Simulation summary

r²SCAN predicts that monoclinic Ag1 F5 Na1 in C2/c has an Im ε_inter at ħω = 0.5 eV of 0.00, an Im ε_inter at ħω = 0.75 eV of 0.00, an Im ε_inter at ħω = 1 eV of 0.10, an Im ε_inter at ħω = 1.25 eV of 0.29, an Im ε_inter at ħω = 1.5 eV of 0.25 and an Im ε_inter at ħω = 2 eV of 0.31.